Computed values

Calculations on HgGa2Se2 (R-3m) with mBEEF (remark: doubtful) yield a hole effective mass (harmonic mean over directions) of 1.049 m₀.
Calculations on K2Mg3GeP4 (No. 21) with PBEsol (remark: doubtful) yield a hole effective mass (harmonic mean over directions) of 0.711 m₀.
Calculations on RbScSe2 (No. 166) with WC yield a hole effective mass (harmonic mean over directions) of 0.365 m₀.
Calculations on Mg3MoAs4 (Pmn21) with optB86b-vdW (remark: doubtful) yield a hole effective mass (harmonic mean over directions) of 0.660 m₀.
With mBJ, we obtain for barium metatantalate (No. 162) a hole effective mass (harmonic mean over directions) of 1.341 m₀.
Calculations on defect chalcopyrite CdAl2Te4 with LDA yield a hole effective mass (harmonic mean over directions) of 0.272 m₀.
Calculations on Ba2SiF8 (No. 12) with PBEsol (remark: doubtful) yield a hole effective mass (harmonic mean over directions) of 2.604 m₀.
With PBEsol, we obtain for Li8SF6 (No. 148) (remark: doubtful) a hole effective mass (harmonic mean over directions) of 5.845 m₀.
Calculations on Na2LaInTe4 (No. 10) with r²SCAN yield a hole effective mass (harmonic mean over directions) of 0.314 m₀.
With BEEF-vdW, we obtain for CsRb3AuBr3 (No. 38) (remark: doubtful) a hole effective mass (harmonic mean over directions) of 4.906 m₀.
Calculations on ScBi2SbSe2Te4 (No. 6) with mBJ yield a hole effective mass (harmonic mean over directions) of 1.220 m₀.
With r2SCAN+D3(BJ), we obtain for Ga4S4TeSe (Imm2) a hole effective mass (harmonic mean over directions) of 2.073 m₀.
With r²SCAN, we obtain for BaTi2O5 (Pmmn) a hole effective mass (harmonic mean over directions) of 2.030 m₀.
Calculations on GaB4As5 (Cm) with r²SCAN yield a hole effective mass (harmonic mean over directions) of 0.234 m₀.
Calculations on CuHg2GaS4 (No. 121) with HSEsol yield a hole effective mass (harmonic mean over directions) of 0.272 m₀.
Calculations on NaTlS (No. 156) with SCAN+rVV10 yield a hole effective mass (harmonic mean over directions) of 0.741 m₀.
Calculations on Mg2PbS3 (No. 164) with r²SCAN yield a hole effective mass (harmonic mean over directions) of 0.426 m₀.
With r²SCAN, we obtain for La2TaNbO8 (Cm) (remark: doubtful) a hole effective mass (harmonic mean over directions) of 2.631 m₀.
Calculations on Lu4Te3SeS3 (No. 5) with AK13 yield a hole effective mass (harmonic mean over directions) of 0.754 m₀.
Calculations on Li2InGaTe4 (No. 82) with r2SCAN+D3(BJ)-ATM yield a hole effective mass (harmonic mean over directions) of 0.412 m₀.
With mBJ, we obtain for Na5CuSbAs (No. 160) a hole effective mass (harmonic mean over directions) of 0.686 m₀.
With LDA, we obtain for Sb6O8S (No. 148) a hole effective mass (harmonic mean over directions) of 0.982 m₀.
With r2SCAN+D3(BJ)-ATM, we obtain for CdMgZnS3 (No. 9) a hole effective mass (harmonic mean over directions) of 0.496 m₀.
Calculations on Al6P3AsSb2 (No. 156) with GAM yield a hole effective mass (harmonic mean over directions) of 0.270 m₀.